Task: estimate the HSE result for Na3LiBi2O6 (C2/m).
Answer: size of the largest magnetic moment inside any oxygen atomic sphere 0.25 μ_B and size of the largest magnetic moment inside any bismuth atomic sphere 0.12 μ_B

Task: estimate the HSE result for Tl3Mg2VF9 (P-3m1, no. 164).
Answer: size of the largest magnetic moment inside any vanadium atomic sphere 2.31 μ_B

Task: estimate the HSE result for Cs3CaCr2Br9 (P-3m1, no. 164).
Answer: size of the largest magnetic moment inside any chromium atomic sphere 3.62 μ_B

Task: estimate the HSE result for KNa2NiO2 (P21/c).
Answer: size of the largest magnetic moment inside any nickel atomic sphere 0.91 μ_B

Q: What does HSE give for NiI2F2 (Cmmm, no. 65)?
A: The size of the largest magnetic moment inside any nickel atomic sphere is 1.42 μ_B.

Task: estimate the HSE result for RbMgPdCl6 (C2).
Answer: size of the largest magnetic moment inside any palladium atomic sphere 0.55 μ_B and size of the largest magnetic moment inside any chlorine atomic sphere 0.14 μ_B

Q: What does HSE give for NaCu2NiCl6 (P-1, no. 2)?
A: The size of the largest magnetic moment inside any nickel atomic sphere is 1.69 μ_B and the size of the largest magnetic moment inside any copper atomic sphere is 0.35 μ_B.

Q: What does HSE give for PdRhO4 (Fdd2)?
A: The size of the largest magnetic moment inside any rhodium atomic sphere is 0.49 μ_B and the size of the largest magnetic moment inside any oxygen atomic sphere is 0.17 μ_B.

Q: What does HSE give for BiPdIrO6 (P4_2nm, no. 102)?
A: The size of the largest magnetic moment inside any iridium atomic sphere is 0.54 μ_B, the size of the largest magnetic moment inside any palladium atomic sphere is 0.24 μ_B and the size of the largest magnetic moment inside any oxygen atomic sphere is 0.15 μ_B.

Q: What does HSE give for TlCrBr2F (P4/mmm, no. 123)?
A: The size of the largest magnetic moment inside any chromium atomic sphere is 3.08 μ_B.

Task: estimate the HSE result for MnGe3Br8 (R-3m, no. 166).
Answer: size of the largest magnetic moment inside any manganese atomic sphere 4.57 μ_B

Task: estimate the HSE result for Rb3CuMg2Cl9 (C2/m, no. 12).
Answer: size of the largest magnetic moment inside any copper atomic sphere 0.71 μ_B

Q: What does HSE give for TlIn2TiBr6 (P-1, no. 2)?
A: The size of the largest magnetic moment inside any titanium atomic sphere is 0.86 μ_B.

Q: What does HSE give for Li3Sc2VO6 (P-1, no. 2)?
A: The size of the largest magnetic moment inside any vanadium atomic sphere is 1.52 μ_B.

Task: estimate the HSE result for K3Li2VF8 (P-3m1).
Answer: size of the largest magnetic moment inside any vanadium atomic sphere 1.54 μ_B

Task: estimate the HSE result for La3CoO7 (Cmcm, no. 63).
Answer: size of the largest magnetic moment inside any cobalt atomic sphere 1.91 μ_B and size of the largest magnetic moment inside any oxygen atomic sphere 0.19 μ_B

Task: estimate the HSE result for Cu2MnBr8 (P-1, no. 2).
Answer: size of the largest magnetic moment inside any manganese atomic sphere 4.52 μ_B and size of the largest magnetic moment inside any copper atomic sphere 0.54 μ_B

Q: What does HSE give for Yb2ZnSe4 (Fd-3m, no. 227)?
A: The size of the largest magnetic moment inside any ytterbium atomic sphere is 0.97 μ_B.

Task: estimate the HSE result for Ni3PtO6 (R3).
Answer: size of the largest magnetic moment inside any nickel atomic sphere 1.65 μ_B

Q: What does HSE give for Cs2NbI5Br (I4mm, no. 107)?
A: The size of the largest magnetic moment inside any niobium atomic sphere is 0.69 μ_B.

Q: What does HSE give for BaCu2F6 (P2_1/m, no. 11)?
A: The size of the largest magnetic moment inside any copper atomic sphere is 0.82 μ_B.

Q: What does HSE give for FeOF (Pmc21)?
A: The size of the largest magnetic moment inside any iron atomic sphere is 3.92 μ_B and the size of the largest magnetic moment inside any oxygen atomic sphere is 0.12 μ_B.
Experiment gives FeOF (P42/mnm) an ordered moment of 4.8 μB (for Fe, 4.2 K).

Q: What does HSE give for Cs2IrCl6 (Fm-3m, no. 225)?
A: The size of the largest magnetic moment inside any iridium atomic sphere is 0.62 μ_B.

Task: estimate the HSE result for Magnéli phase V9O17.
Answer: size of the largest magnetic moment inside any vanadium atomic sphere 1.42 μ_B